Calculated properties

## PuNaKCl₆ (space group #163)
r2SCAN+U results
average QTAIM charge of K: 0.89 e
average QTAIM charge of Na: 0.89 e
average QTAIM charge of Pu: 2.32 e
average QTAIM charge of Cl: -0.68 e